Calculated properties

crystal	symmetry	case	functional	remark	result
bare monoclinic ZrO2(-111)	-	surface Zr atom (bonded to 6 O, and to N of the adsorbate; 1.3 Å below the adsorbate-free surface's top heavy atom) beside intact adsorbed NMe3, coverage 0.75 per nm²	r2SCAN ΔSCF on r2SCAN+rVV10 geometries	its lab check passed, but had no case like this; less sure for a transition metal in a compound	XPS chemical shift of Zr 3d5/2 from the substrate component -0.01 eV; Zr 3d5/2 BE shift from the substrate line (initial-state part only) -0.02 eV; final-state (screening) contribution to the Zr 3d5/2 binding energy shift from the substrate line 0.01 eV
hydroxyl-terminated monoclinic HfO₂(1̄11) with 2.3 terminal and 2.3 bridged OH per nm²	-	band of the Ta-Cl stretch of Cl bonded to Ta (one mode per cell) at the reacting site after the step O-H* + TaCl5 → O-TaCl4* + HCl, supercell cross-section 1.3 nm²	rev-vdW-DF2	not checked against measurements; the product may have lower forms	IIR per cell (E ⊥ surface) 43 km/mol
InAlP2 (P-4m2) with C on 12.5% of the In sites (1.4×10²¹ cm⁻³)	-	ordered alloy, periodic array of neutral dopants, at the undoped r2SCAN lattice, site symmetry m, no spin-orbit coupling	LAK on r2SCAN geometries	not checked against measurements; another form is close in energy, and other methods may prefer it	calculated first moment of the lowest majority-spin in-gap impurity band above the VBM 0.43 eV; calculated minimum energy of the lowest spin-majority impurity band in the band gap, measured from the valence band maximum 0.27 eV; calculated top of the lowest impurity band in the majority-spin channel in the band gap, measured from the valence band maximum 0.56 eV; electron occupancy of the lowest spin-up (majority) impurity band in the gap 100 %; localisation on the C atom of the lowest majority-spin in-gap impurity band 30 %; C neighbor projection of the lowest majority-spin in-gap impurity band 35 %
bare (111) facet of bixbyite-structured Sc₂O₃	-	top Sc atom (originally bonded to 5 O) carrying 2 hfac (the surface has 2 H on its O atoms), 1.67 nm^2 surface supercell	r2SCAN+rVV10	a state may be metastable	Bader partial charge on the scandium atom 2.09 e; net Bader charge of all ligands -1.70 e; outward shift of the Sc atom 0.11 angstrom; d_min(Sc–surface) 1.96 angstrom; number of bonds still linking the Sc atom to the surface 4
amorphous Ga-Zn-O with Ga:Zn = 1:5	-	O atom (neighbours Ga at 1.85 Å (which has 4 O), Zn at 1.97 Å (4 O), Zn at 2.01 Å (4 O), Zn at 2.03 Å (3 O); 3.35 Å from the defect) at an O vacancy (charge 0; the missing O was bonded to 4 Zn; nearest metals Zn at 1.5 Å, Zn at 1.7 Å, Zn at 2.4 Å, Zn at 2.9 Å and Zn at 3.0 Å)	DFT (r2SCAN)	such values missed their lab check; a learned potential made the glass; includes a lasting rearrangement of the glass	C_Q(¹⁷O) -1.63 MHz; quadrupole asymmetry parameter η 0.78
amorphous Ga-Zn-O with Ga:Zn = 2:1	-	Ga atom (bonded to 4 O at 1.83 to 1.85 Å), no defects, quench #8	HSE06 on r2SCAN geometries	such values missed their lab check; a learned potential made the glass	C_Q (e²qQ/h) of ⁷¹Ga 10.7 MHz
amorphous InGaZnO4 (cooled at 3 K/ps)	-	O atom (neighbours In at 2.08 Å (which has 5 O), In at 2.10 Å (4 O), In at 2.17 Å (6 O); 2.85 Å from the defect) at an O vacancy (charge 0; the missing O was bonded to 1 In, 1 Ga and 2 Zn; nearest metals Ga at 1.7 Å, Zn at 1.7 Å, In at 2.6 Å, Zn at 2.8 Å and Ga at 3.7 Å), 1 eV broadening, energy scale calibrated to ZnO's measured peak	LAK with a full core hole on r2SCAN geometries	such values missed their lab check; a learned potential made the glass	O K-edge onset energy (σ = 0.25 Mb) 531.10 eV; O K-edge XAS intensity-weighted average energy (IWAE, 528–548 eV) 538.01 eV; O K-edge NEXAFS peak position (1st of 3) 532.9 eV; energy of the 2nd of 3 peaks in the O K-edge XANES 538.7 eV; O K-edge photoabsorption peak location (no. 3 of 3) 546.5 eV
bare Ta(110)	-	N atom (in H3N2; bonded to 2 H and N, and to Ta of the surface) of the adsorbed product of the step N2H4 → NHNH2* + H* (N2H4 dissociates at a bond to H), coverage 0.81 per nm²	PBEsol ΔSCF on r2SCAN+rVV10 geometries	the product may have lower forms	binding energy of the N 1s photoemission line (zero at the Fermi level, calibrated using one measured line) 400.50 eV
gas-phase reaction In(CF3)3 → In(CF3)2 + CF3	-	-	a collision-limit estimate on CCSD(T)//PBE0-D3(BJ)	not checked against measurements	log10 of an upper bound on the high-pressure rate constant in s⁻¹ at 200 °C -7.0; log10 of an upper bound on the high-pressure rate constant in s⁻¹ at 300 °C -2.3; log10 of an upper bound on the high-pressure rate constant in s⁻¹ at 400 °C 0.9
reaction SiHCl3* → SiCl3* + H* on Si-terminated MnP-type RhSi(011) (axes b < a < c) precovered with 3.8 PF3 per nm²	-	cell cross-section 1.58 nm^2	RPBE//rev-vdW-DF2	it binds differently on the clean surface	transition-state energy relative to that on the clean surface, both referenced to the gas phase 1.06 eV
TiO₂	P4₂/mnm, No. 136	rutile type, shear system (001)[010], other stress components held at zero	DFT (r2SCAN)	past the first instability in r2SCAN	ε⊥ (normal to the slip plane) at shear strain γ = 3.5% 0.0 %; ε⊥ (normal to the slip plane) at shear strain γ = 7% -0.1 %; ε⊥ (normal to the slip plane) at shear strain γ = 10.5% -0.1 %; ε⊥ (normal to the slip plane) at shear strain γ = 14% -0.3 %; ε⊥ (normal to the slip plane) at shear strain γ = 17.5% -0.5 %; ε⊥ (normal to the slip plane) at shear strain γ = 21% -0.8 %
α-Al₂O₃	-	N substitutional on O complexed with a Hf substitutional on Al, charge +1, spin 1/2, about C1 symmetry, nucleus: Al with 5 O at 1.81 to 2.04 Å and 1 N at 1.93 Å, 1.93 Å from the atom with the most spin	DD-PBE0 on HSE06 geometries	the isotropic part lacks core polarization	isotropic component of the aluminum-27 hyperfine interaction -23.5 MHz; ²⁷Al dipolar hyperfine coupling b (A∥ = a_iso + 2b) 1.35 MHz
4H-SiC	-	vacancy on the Si sublattice complexed with an Al substitutional on Si, Si h site and Si k site, spin polarization 1 μB at q=0, 2 μB at q=-1, metastable atomic arrangement at q=0	DD-r2SCAN	the same atoms are lower as another defect; may be a broken-symmetry spin state; the spin is unsure; the pair isn't bound at some charges; such values missed their lab check	vertical photoluminescence energy for electron capture at charge 0 2.55 eV; vertical absorption energy for exciting an electron from the defect at charge -1 to the conduction band 3.13 eV; Eem for hole capture at q = -1 (vertical, if radiative) 0.37 eV; E_opt (vertical), hole photoionization to the valence band from charge 0 0.95 eV
rock-salt PbS	-	F interstitial defect, under the most favourable growth conditions for the dopant, Δμ_F = -3.22 eV relative to the elemental phase	r2SCAN+rVV10 with HSE06 band edges	a lower state may be missing; not checked against measurements	energy of formation for net charge +1 with the electron chemical potential at the VBM 1.68 eV; energy of formation for net charge -1 with the electron chemical potential at the VBM 0.91 eV; formation energy with the Fermi level at midgap 0.51 eV
GaN	-	F substitutional on N complexed with a Cd substitutional on Ga, charge 0, spin 1/2, about C1 symmetry, nucleus: Ga with 4 N at 1.93 to 1.96 Å, 3.12 Å from the atom with the most spin	hybrid DFT (HSE06)	this charge is never the stable one	e²qQ/h for ⁶⁹Ga 3.06 MHz; η 0.86; atomic spin population (Voronoi partitioning) 0.010 electrons; integrated s spin density inside the atomic PAW sphere 0.004 electrons; Np↑ − Np↓ in the atom's PAW sphere 0.004 electrons; Nd↑ − Nd↓ in the atom's PAW sphere 0.002 electrons
amorphous In2O3	-	O atom (bonded to 3 In; 3.36 Å from the defect) at an O vacancy holding two H (charge +2; as one H on metal and a hydroxyl; the missing O was bonded to 3 In; nearest metals In at 2.2 Å, In at 2.3 Å, In at 2.4 Å, In at 3.2 Å and In at 3.2 Å)	HSE06 on r2SCAN geometries	such values missed their lab check; a learned potential made the glass	C_Q(¹⁷O) 4.77 MHz